Simulation summary

Calculations on HgCuAgF6 [P42nm] with hybrid DFT (HSE06) yield a theoretical band-gap energy of 0.77 eV.
Calculations on Np2BaCs2O7 [I4/mmm] with hybrid DFT (HSE06) yield a theoretical band-gap energy of 3.11 eV.
With DFT (r2SCAN), we obtain for W3NbTa4 [Pmmm] a theoretical band-gap energy of 0.00 eV.
Calculations on BaC2O4 (barium ethanedioate) [P-1] with hybrid DFT (HSE06) yield a theoretical band-gap energy of 4.88 eV.
With hybrid DFT (HSE06), we obtain for MoKFr2Cl6 [Fm-3m] a theoretical band-gap energy of 3.66 eV.
Calculations on Tb2PmNa3Te6 [C2/m] with hybrid DFT (HSE06) (remark: 4f levels left out) yield a theoretical band-gap energy of 1.73 eV.
With hybrid DFT (HSE06), we obtain for RuSr3N3 [P63/m] a theoretical band-gap energy of 0.00 eV.
Calculations on MnTl2RbS4 [I-42m] with r2SCAN+rVV10 yield a theoretical band-gap energy of 0.00 eV.
Calculations on IrBr2F2 [Cmmm] with hybrid DFT (HSE06) yield a theoretical band-gap energy of 0.00 eV.
Calculations on Zn2AuSr8 [P-1] with DFT (r2SCAN) yield a theoretical band-gap energy of 0.00 eV.
With hybrid DFT (HSE06), we obtain for C5H10N3O4P [P-1] a theoretical band-gap energy of 4.24 eV.
With hybrid DFT (HSE06), we obtain for C10H6Br2O2S3 [P-1] a theoretical band-gap energy of 3.47 eV.
Calculations on Cs2RbFe(CN)6 [P21/c] with DFT (r2SCAN) yield a theoretical band-gap energy of 0.94 eV.
Calculations on HoPSe4 [P-1] with hybrid DFT (HSE06) (remark: 4f levels left out) yield a theoretical band-gap energy of 1.96 eV.
With hybrid DFT (HSE06), we obtain for TaBSe [R-3m] a theoretical band-gap energy of 0.00 eV.
With r2SCAN+rVV10, we obtain for Np(PO4)F2 [Pmmn] a theoretical band-gap energy of 0.93 eV.